We ran HSE12s on Y<sub>Ti</sub> in L12 TiRh<sub>3</sub> (25% Y doping) and found that its density of states N(E) averaged over approximately E<sub>F</sub> ± 0.4 eV is 0.594 states/eV per atom.
We ran AM05 on NiCu<sub>7</sub>Zn<sub>4</sub> [P-1] and found that its density of states N(E) averaged over approximately E<sub>F</sub> ± 0.4 eV is 0.336 states/eV per atom.
When Ca<sub>Mg</sub> (10-fold site) in Mg<sub>5</sub>YPt [Cmcm] (sublattice concentration 1/30) is calculated with DFT-HSE06, the density of states N(E) averaged over approximately E<sub>F</sub> ± 0.4 eV is 0.410 states/eV per atom.
We ran r2SCAN+SOC on Cu2I3 [Cc] and found that its density of states N(E) averaged over approximately E<sub>F</sub> ± 0.4 eV is 0.815 states/eV per atom.
When Pd<sub>Ag</sub> in Sc<sub>5</sub>Co<sub>2</sub>Ag [Fmmm] (sublattice concentration 1/4) is calculated with DFT-PBEsol, the density of states N(E) averaged over approximately E<sub>F</sub> ± 0.4 eV is 1.001 states/eV per atom.
When a neutral Pd vacancy (site 4 of 5) in CrPd14Ag [P4/mmm] (32-atom cell) is calculated with DFT-r2SCAN, the density of states N(E) averaged over approximately E<sub>F</sub> ± 0.4 eV is 1.221 states/eV per atom, the spin polarisation of the electronic states near the Fermi level is 26.70 %, the total spin moment per cell is 2.874 μ_B and the maximum spin magnetic moment on a single atom is 3.375 μ_B.
We ran vdW-DF2 on a neutral Ge vacancy (site 6 of 6) in Sn4Ge3 [P1] (28-atom cell) and found that its density of states N(E) averaged over approximately E<sub>F</sub> ± 0.4 eV is 0.316 states/eV per atom.
We ran DFT-HSE06 on neutral V<sub>Ti</sub> (site 2 of 2) in Ta<sub>5</sub>Ti<sub>3</sub>C<sub>8</sub> [C222] (32 atoms per supercell) and found that its density of states N(E) averaged over approximately E<sub>F</sub> ± 0.4 eV is 0.192 states/eV per atom.
We ran mBEEF on Co<sub>2</sub>Al<sub>2</sub>Ge [P-3m1] and found that its density of states N(E) averaged over approximately E<sub>F</sub> ± 0.4 eV is 0.601 states/eV per atom.
We ran AM05 on Zr<sub>Nb</sub> (site 2 of 5) in TiNb<sub>5</sub>Al<sub>2</sub>C<sub>4</sub> [P3m1] (sublattice concentration 1/20) and found that its density of states N(E) averaged over approximately E<sub>F</sub> ± 0.4 eV is 0.335 states/eV per atom.
When V<sub>4</sub>AuSiB<sub>2</sub> [Amm2] is calculated with vdW-DF3-opt1, the density of states N(E) averaged over approximately E<sub>F</sub> ± 0.4 eV is 0.625 states/eV per atom.
When Sr<sub>Ba</sub> in BaNi<sub>3</sub>Ga<sub>2</sub> [P-1] (sublattice concentration 1/4) is calculated with DFT-PBEsol, the density of states N(E) averaged over approximately E<sub>F</sub> ± 0.4 eV is 0.669 states/eV per atom.
We ran DFT-HSE06 on P<sub>N</sub> in CaCo<sub>2</sub>B<sub>2</sub>N [I4/mmm] (sublattice concentration 1/5) and found that its density of states N(E) averaged over approximately E<sub>F</sub> ± 0.4 eV is 0.201 states/eV per atom, its spin polarisation of the electronic states near the Fermi level is 1.90 %, its total spin moment per cell is 7.445 μ_B and its maximum spin magnetic moment on a single atom is 1.213 μ_B.
We ran r2SCAN+rVV10+SOC on Pt<sub>Ag</sub> in TiMo<sub>5</sub>IrAg [Pmm2] (sublattice concentration 1/4) and found that its density of states N(E) averaged over approximately E<sub>F</sub> ± 0.4 eV is 0.927 states/eV per atom.
When In substituting for Mo in ZrMoS2Te2 [P3m1] (1 in 4) is calculated with DFT-HSE06, the density of states N(E) averaged over approximately E<sub>F</sub> ± 0.4 eV is 0.344 states/eV per atom.
We ran DFT-HSE06 on neutral Sc<sub>Ru</sub> in Sc<sub>4</sub>RuRh<sub>2</sub>Sn [R-3m] (32 atoms per supercell) and found that its density of states N(E) averaged over approximately E<sub>F</sub> ± 0.4 eV is 0.403 states/eV per atom.
When neutral Nb<sub>Co</sub> (site 2 of 2) in TiTaNb<sub>2</sub>Co<sub>8</sub> [P-4m2] (24 atoms per supercell) is calculated with DFT-PBEsol, the density of states N(E) averaged over approximately E<sub>F</sub> ± 0.4 eV is 1.309 states/eV per atom, the total spin moment per cell is 0.000 μ_B and the maximum spin magnetic moment on a single atom is 0.000 μ_B.
We ran HISS on In<sub>4</sub>Ga<sub>3</sub>AlSe<sub>8</sub> [P-42m] and found that its density of states N(E) averaged over approximately E<sub>F</sub> ± 0.4 eV is 0.086 states/eV per atom.
When La substituting for Sr in Ba5Sr4Ca4 [P-1] (1 in 8) is calculated with r2SCAN+SOC, the density of states N(E) averaged over approximately E<sub>F</sub> ± 0.4 eV is 1.374 states/eV per atom.
When Ti<sub>2</sub>MoPt [P4/mmm] is calculated with r2SCAN+SOC, the density of states N(E) averaged over approximately E<sub>F</sub> ± 0.4 eV is 0.669 states/eV per atom.
We ran DFT (LDA) on Al5Ge [Cmmm] and found that its density of states N(E) averaged over approximately E<sub>F</sub> ± 0.4 eV is 0.406 states/eV per atom.
We ran TM on LaRu<sub>4</sub>Cu<sub>3</sub>O<sub>12</sub> [Im-3] and found that its density of states N(E) averaged over approximately E<sub>F</sub> ± 0.4 eV is 0.769 states/eV per atom.
When RuCu4Al5 [Cm] is calculated with optB88-vdW, the density of states N(E) averaged over approximately E<sub>F</sub> ± 0.4 eV is 0.325 states/eV per atom.
When Co<sub>6</sub>CuAg<sub>2</sub>Al<sub>6</sub> [Fmmm] is calculated with BEEF-vdW, the density of states N(E) averaged over approximately E<sub>F</sub> ± 0.4 eV is 0.700 states/eV per atom, the spin polarisation of the electronic states near the Fermi level is -47.63 % and the maximum spin magnetic moment on a single atom is 1.210 μ_B.
When La<sub>2</sub>ZrRuAs<sub>2</sub>O<sub>2</sub> [P-4m2] is calculated with optB88-vdW, the density of states N(E) averaged over approximately E<sub>F</sub> ± 0.4 eV is 0.289 states/eV per atom.
When Ag<sub>Pt</sub> in Mg<sub>4</sub>PtSi<sub>2</sub> [R-3m] (sublattice concentration 1/4) is calculated with DFT-HSE06, the density of states N(E) averaged over approximately E<sub>F</sub> ± 0.4 eV is 0.277 states/eV per atom.
When Ca<sub>2</sub>MgInO [P4/mmm] is calculated with DFT-r2SCAN, the density of states N(E) averaged over approximately E<sub>F</sub> ± 0.4 eV is 0.293 states/eV per atom.
We ran HSE12s on Ge<sub>Al</sub> in CrFe<sub>2</sub>AlB<sub>4</sub> [Pmmm] (sublattice concentration 1/4) and found that its density of states N(E) averaged over approximately E<sub>F</sub> ± 0.4 eV is 0.207 states/eV per atom, its spin polarisation of the electronic states near the Fermi level is 1.57 %, its total spin moment per cell is 26.87 μ_B and its maximum spin magnetic moment on a single atom is 2.547 μ_B.
When As<sub>Cr</sub> in cubic CrN (sublattice concentration 1/16) is calculated with DFT-HSE06 (remark: not the ground state), the density of states N(E) averaged over approximately E<sub>F</sub> ± 0.4 eV is 0.078 states/eV per atom, the spin polarisation of the electronic states near the Fermi level is -0.56 %, the total spin moment per cell is 43.47 μ_B and the maximum spin magnetic moment on a single atom is 2.628 μ_B.
We ran DFT-PBEsol on Ta2NbCo2Cu [I4/mmm] and found that its density of states N(E) averaged over approximately E<sub>F</sub> ± 0.4 eV is 1.009 states/eV per atom, its ω<sub>max</sub>(Γ) of the simulation cell is 230.4 cm-1 and its ΔH<sub>mix</sub> relative to Ta<sub>3</sub>Co<sub>2</sub>Cu (P4/mmm) and Nb<sub>3</sub>Co<sub>2</sub>Cu (P4/mmm) is -4.926 meV atom⁻¹.
We ran DFT-r2SCAN on Nb<sub>16</sub>CuRh<sub>15</sub> [I4/mmm] and found that its density of states N(E) averaged over approximately E<sub>F</sub> ± 0.4 eV is 0.824 states/eV per atom.
We ran DFT-HSE06 on neutral O<sub>i</sub> in YRh<sub>3</sub>Cu<sub>2</sub> [P6/mmm] (36 atoms per supercell) and found that its density of states N(E) averaged over approximately E<sub>F</sub> ± 0.4 eV is 0.650 states/eV per atom.